Simulation summary

1. W3NbS4Se4 in P-6m2: rev-vdW-DF2 (remark: doubtful) DOS within ~0.4 eV of EF 0.226 states/eV per atom
2. RuCo2IrSi8 in Pmmm, under 12 GPa: PBE DOS within ~0.4 eV of EF 0.333 states/eV per atom
3. Zr2NbN3 in C2/m: PW91 DOS within ~0.4 eV of EF 0.382 states/eV per atom
4. HfV3Si8 in Amm2, under uniaxial strain of -1.5% in the [001] direction: PBE DOS within ~0.4 eV of EF 0.551 states/eV per atom
5. Ta4CoAl7 in Imm2: LDA DOS within ~0.4 eV of EF 0.549 states/eV per atom, near-EF spin polarization -0.60 %, maximum local spin moment 0.301 μ_B
6. manganese tetraboride (MnB4) in Immm, without spin polarization: r2SCAN DOS within ~0.4 eV of EF 0.287 states/eV per atom
7. Ti3VO8 in P2/m: LDA DOS within ~0.4 eV of EF 0.260 states/eV per atom, near-EF spin polarization 80.57 %, maximum local spin moment 0.733 μ_B
8. TiN in P63/mmc, on the lattice of MoN: PBE DOS within ~0.4 eV of EF 0.629 states/eV per atom
9. HgMn3Te4 in P-3m1, without spin polarization: PBE DOS within ~0.4 eV of EF 1.103 states/eV per atom
10. Fe13Mn3 in P4/mmm: LDA (VWN) DOS within ~0.4 eV of EF 1.226 states/eV per atom, near-EF spin polarization 39.16 %, maximum local spin moment 2.208 μ_B
11. TaVN2 in P-6m2, P-6m2 chemical order, 100% hetero-pairs: LDA DOS within ~0.4 eV of EF 0.591 states/eV per atom
12. PbZrCl6 in Pmma: optB88-vdW (remark: doubtful) DOS within ~0.4 eV of EF 0.335 states/eV per atom
13. PbSi5Ge4C2 in Cm, +0.5% biaxial strain in the (001) plane: SCAN DOS within ~0.4 eV of EF 0.090 states/eV per atom
14. ZrTaNbN3 in Amm2, under uniaxial strain of -1.5% in the [100] direction: PBE DOS within ~0.4 eV of EF 0.322 states/eV per atom
15. Hf3Ti2Ga3 in P6_3/mcm, (0001) in-plane biaxial strain of -0.8%: PBEsol DOS within ~0.4 eV of EF 0.835 states/eV per atom, near-EF spin polarization -4.35 %, maximum local spin moment 0.230 μ_B, E_strain 2.157 meV atom⁻¹, average in-plane stress (tensile positive) -2.669 GPa
16. Fe3Co4Ni2Si3 in P-3m1, -1% biaxial strain in the (0001) plane: PBE DOS within ~0.4 eV of EF 0.858 states/eV per atom, near-EF spin polarization -47.89 %, maximum local spin moment 2.750 μ_B, E_strain 2.066 meV atom⁻¹, average in-plane stress (tensile positive) -3.516 GPa
17. Nb3Te4 in P6_3/m: r²SCAN+SOC DOS within ~0.4 eV of EF 0.413 states/eV per atom
18. Ti7C3N4 in I4mm, at 3 GPa: PBEsol DOS within ~0.4 eV of EF 0.313 states/eV per atom
19. W5MoN6 in P-6m2, (0001) plane strained biaxially by +1.5%, remaining dimensions unchanged: PBE DOS within ~0.4 eV of EF 0.567 states/eV per atom, E_strain 11.13 meV atom⁻¹, average in-plane stress (tensile positive) 11.39 GPa
20. Ni8Ge5Si3 in Pm: PBEsol DOS within ~0.4 eV of EF 0.311 states/eV per atom
21. HfZrAs2P2 in Pm: SCAN DOS within ~0.4 eV of EF 0.151 states/eV per atom
22. Ta5MoN6 in P-6m2, (0001) plane strained biaxially by +2.4%, remaining dimensions unchanged: WC DOS within ~0.4 eV of EF 0.176 states/eV per atom
23. Cu2Cd in P6_3/mmc, under uniaxial strain of -2% in the [11-20] direction: PBEsol DOS within ~0.4 eV of EF 0.342 states/eV per atom, E_strain 1.855 meV atom⁻¹, σ_uniaxial (tensile > 0) -1.856 GPa
24. MnFeCr4S8 in F-43m, -3% uniaxial strain along [110], other dimensions held: PBEsol (remark: not the ground state; doubtful: the average over energy may be far from the value at the Fermi level itself, and can even change the other way) DOS within ~0.4 eV of EF 0.585 states/eV per atom, near-EF spin polarization -20.22 %
25. Sr3Nb2TiO9 in P-3m1: PBEsol DOS within ~0.4 eV of EF 0.216 states/eV per atom
26. MgRu6As2P2 in Amm2, (001) plane strained biaxially by +2%, remaining dimensions unchanged: PBE DOS within ~0.4 eV of EF 0.674 states/eV per atom, E_strain 15.53 meV atom⁻¹, average in-plane stress (tensile positive) 8.387 GPa
27. HfMoO4 in Pc: PBE DOS within ~0.4 eV of EF 0.421 states/eV per atom
28. ReMoO6 in P6/mmm: PBEsol (remark: doubtful) DOS within ~0.4 eV of EF 0.238 states/eV per atom
29. beta-brass (CuZn) in Pm-3m: vdW-DF-cx DOS within ~0.4 eV of EF 0.236 states/eV per atom
30. BaFe2S3 in Cmcm, in the unit cell of BaFe2Se3: LDA DOS within ~0.4 eV of EF 0.670 states/eV per atom
31. NbV3O8 in C2/m: LDA DOS within ~0.4 eV of EF 0.583 states/eV per atom, near-EF spin polarization 66.21 %, maximum local spin moment 0.981 μ_B
32. Ag2Cu7Sn2In in P3m1: PBEsol DOS within ~0.4 eV of EF 0.249 states/eV per atom